DFT results

With HSE06, we obtain for hole transport in hexagonal SnCuDy (space group P6₃/mmc) a Seebeck coefficient at 600 K (doping 1e+18 per cm³) of -7 μV/K, a Seebeck coefficient at 600 K (doping 1e+19 per cm³) of -7 μV/K, a Seebeck coefficient at 600 K (doping 1e+20 per cm³) of -7 μV/K and a Seebeck coefficient at 600 K (doping 1e+21 per cm³) of -8 μV/K.
Calculations on hole transport in rhombohedral Li₅NCl₂ (space group R3̄m) with HSE06 + SOC yield a Seebeck coefficient at 600 K (doping 1e+18 per cm³) of 689 μV/K, a Seebeck coefficient at 600 K (doping 1e+19 per cm³) of 490 μV/K, a Seebeck coefficient at 600 K (doping 1e+20 per cm³) of 292 μV/K and a Seebeck coefficient at 600 K (doping 1e+21 per cm³) of 100 μV/K.
Calculations on hole transport in monoclinic GeIr₂Se₅ (space group P2/m) with HSE06 + SOC yield a Seebeck coefficient at 600 K (doping 1e+18 per cm³) of 720 μV/K, a Seebeck coefficient at 600 K (doping 1e+19 per cm³) of 521 μV/K, a Seebeck coefficient at 600 K (doping 1e+20 per cm³) of 324 μV/K and a Seebeck coefficient at 600 K (doping 1e+21 per cm³) of 134 μV/K.
With HSE06 + SOC, we obtain for hole transport in monoclinic SnMgAsP (space group Cc) a Seebeck coefficient at 600 K (doping 1e+18 per cm³) of 595 μV/K, a Seebeck coefficient at 600 K (doping 1e+19 per cm³) of 400 μV/K, a Seebeck coefficient at 600 K (doping 1e+20 per cm³) of 226 μV/K and a Seebeck coefficient at 600 K (doping 1e+21 per cm³) of 100 μV/K.